| Crystal | System | Theory | Remark | Standard Gibbs energy change at 25 °C [kJ/mol] |
|---|---|---|---|---|
| aqueous conversion of [Mn(SO4)(OH)(H2O)4]⁻ (octahedral, sextet, ligand bound by 1 sulfuryl O) to [Mn(SO4)(OH)(H2O)3]⁻ (trigonal bipyramidal, sextet, ligand bound by 1 sulfuryl O) | balanced by liquid water; ligand, in any protonation state: sulfate | ωB97M-V/SMD//B3LYP-D4 with 12 explicit outer waters and a learned potential's vibrations | not checked against measurements; unsure by about 10 kJ/mol | 5.0 |
| aqueous conversion of [Ce(P2O7)(H2O)6]⁻ (square antiprismatic, doublet, ligand bound by 2 phosphoryl O) to [Ce(P2O7)(H2O)5]⁻ (dodecahedral, doublet, ligand bound by 3 phosphoryl O) | balanced by liquid water; ligand, in any protonation state: pyrophosphate | LC-ωPBE-D3(BJ)/SMD//B3LYP-D4 with no outer waters | not checked against measurements | 9.4 |
| the aqueous conversion of [Ru(HO2)2(H2O)4]²⁺ (octahedral, triplet, ligand bound by 2 O, protonated at O ×2) to [Ru(HO2)2(H2O)4]²⁺ (octahedral, singlet, ligand bound by 2 O, protonated at O ×2) | ligand, in any protonation state: peroxide | PBE0-D3(BJ)/SMD//B3LYP-D4 with no outer waters | not checked against measurements; a ligand is largely a radical, so the oxidation state is only formal | -13.3 |
| aqueous conversion of [B(C2H3O2)2(OH)(H2O)] (tetrahedral, singlet, ligand bound by 2 carboxyl O) to [B(C2H3O2)2(OH)] (trigonal planar, singlet, ligand bound by 2 carboxyl O) | balanced by liquid water; ligand, in any protonation state: acetate | ωB97M-V/SMD//B3LYP-D4 with no outer waters | not checked against measurements | 6.7 |
| aqueous conversion of [Cu(NH3)2(H2O)4]³⁺ (octahedral, triplet) to [Cu(NH3)2(H2O)4]³⁺ (octahedral, singlet) | - | r2SCAN-D4/SMD//B3LYP-D4 with no outer waters | not checked against measurements | 21.6 |
| aqueous conversion of [Mg(C2H3O2)(OH)(H2O)4] (octahedral, singlet, ligand bound by 1 carboxyl O) to [Mg(C2H3O2)(OH)(H2O)3] (octahedral, singlet, ligand bound by 2 carboxyl O) | balanced by liquid water; ligand, in any protonation state: acetate | ωB97M-V/SMD//B3LYP-D4 with 12 explicit outer waters and a learned potential's vibrations | not checked against measurements; unsure by about 10 kJ/mol | 8.0 |
| aqueous conversion of [Co(C2H8N2)(OH)(H2O)3]²⁺ (octahedral, singlet, ligand bound by 2 amine N) to [Co(C2H8N2)(OH)(H2O)3]²⁺ (octahedral, quintet, ligand bound by 2 amine N) | ligand, in any protonation state: ethylenediamine | r2SCAN-D4/SMD//B3LYP-D4 with no outer waters | not checked against measurements | 56.3 |
| aqueous conversion of [Ce(NO2)(H2O)7]²⁺ (distorted capped square antiprismatic, doublet, ligand bound by 2 O) to [Ce(NO2)(H2O)8]²⁺ (tricapped trigonal prismatic, doublet, ligand bound by 1 N) | balanced by liquid water; ligand, in any protonation state: nitrite | PBE0-D3(BJ)/SMD//B3LYP-D4 with no outer waters | not checked against measurements | 20.3 |